Calculated properties

gas-phase electron–MoSCl4 collision process yielding the MoCl4⁺ fragment ion, a neutral S atom and 2 free electrons by B2GP-PLYP-D3(BJ)//ωB97X-D3(BJ) (remark: not checked against measurements) => thermodynamic threshold (T = 0 K) 12.00 eV
the gas-phase dissociative electron attachment e⁻ + TiCl4(NH3) → TiCl4⁻ + NH3 by B2GP-PLYP-D3(BJ)//ωB97X-D3(BJ) (remark: not checked against measurements) => thermodynamic threshold (T = 0 K) -1.99 eV
the gas-phase dissociative electron attachment e⁻ + Si(SH)3 → Si(SH)2⁻ + SH by CCSD(T)//ωB97X-D3(BJ) (remark: not checked against measurements) => thermodynamic threshold (T = 0 K) 1.15 eV
Te⁻ + NH2 channel in DEA to Te(NH2) in the gas phase by CCSD(T)//ωB97X-D3(BJ) (remark: not checked against measurements) => thermodynamic threshold (T = 0 K) 0.30 eV
gas-phase dissociative electron attachment e⁻ + Rh(Me-amd)(cod) → Rh(cod)⁻ + Me-amd, Me-amd: N,N'-dimethylacetamidinato, cod: 1,5-cyclooctadiene by r²SCAN-D4//ωB97X-D3(BJ) (remark: not checked against measurements; a ground state's spin is unsure) => thermodynamic threshold (T = 0 K) 3.71 eV
gas-phase dissociative ionization e⁻ + RhMeCl2 → RhCl2⁺ + CH3 + 2 e⁻ by CCSD(T)//ωB97X-D3(BJ) (remark: not checked against measurements; a ground state's spin is unsure) => thermodynamic threshold (T = 0 K) 12.18 eV
gas-phase dissociative electron attachment e⁻ + Ir(NMe2)2 → Ir(NMe2) + NMe2⁻ by PBE0-D3(BJ)//ωB97X-D3(BJ) (remark: not checked against measurements) => thermodynamic threshold (T = 0 K) 2.97 eV
gas-phase dissociative attachment (e + SnCl(OH) → OH⁻ + SnCl) by PBE0-D3(BJ)//ωB97X-D3(BJ) (remark: not checked against measurements) => thermodynamic threshold (T = 0 K) 2.30 eV
F⁻ production by DEA to gas-phase WF2Cl2 with WFCl2 as the neutral fragment by CCSD(T)//ωB97X-D3(BJ) (remark: not checked against measurements) => thermodynamic threshold (T = 0 K) 1.59 eV
gas-phase ion-pair formation e⁻ + TaF5(OMe2) → TaF5⁻ + Me2O⁺ + e⁻ by ωB97M-V//ωB97X-D3(BJ) (remark: not checked against measurements) => thermodynamic threshold (T = 0 K) 9.68 eV
gas-phase DEA reaction LaCl2I + e⁻ → LaCl2⁻ + I by ωB97M-V//ωB97X-D3(BJ) (remark: not checked against measurements; includes a large, rough spin-orbit shift) => thermodynamic threshold (T = 0 K) 2.58 eV
the gas-phase ion-pair formation e⁻ + GaMe(OEt) → Ga(OEt)⁺ + CH3⁻ + e⁻ by ωB97M-V//ωB97X-D3(BJ) (remark: not checked against measurements) => thermodynamic threshold (T = 0 K) 9.59 eV